Task: estimate the r²SCAN ΔSCF on r²SCAN+rVV10 geometries result for a B atom (bonded to 3 F, and to N of the surface) of intact adsorbed BF3 on β-Si₃N₄(0001) slab terminated by 6.0 NH₂ and 6.0 NH per square nanometer of surface (adsorbed at an areal density of 0.67/nm²) (remark: its lab check passed, but had no case like this).
Answer: core-level B 1s binding energy (from the vacuum level of the adsorbate-free surface, calibrated to one measured line) 197.65 eV

Q: What does r²SCAN ΔSCF on r²SCAN+rVV10 geometries give for a B atom (in BCl2; bonded to 2 Cl, and to O of the surface) of reacted BCl3 (split into BCl2HO (with OH from the slab, with no bond to the surface) and Cl (on Si)) on Si(100)-(2×1) with one OH and one H coadsorbed on each dimer in a non-alternating arrangement along the row (adsorbed at an areal density of 0.85/nm²) (remark: its lab check passed, but had no case like this; other products may be lower)?
A: The core-level B 1s binding energy (from the vacuum level of the adsorbate-free surface, calibrated to one measured line) is 197.49 eV.